| crystal | symmetry | theory | plasma energy of the free electrons [eV] |
|---|---|---|---|
| Hf₂ONCl₂ | R3m | r2SCAN, from the optical spectrum | 2.27 |
| MnRuAl₂ | Fm-3m | r2SCAN, from the optical spectrum | 4.73 |
| NiAlSi | Cmce | r2SCAN, from the optical spectrum | 5.98 |
| TlIn | I4₁md | r2SCAN, from the optical spectrum | 7.76 |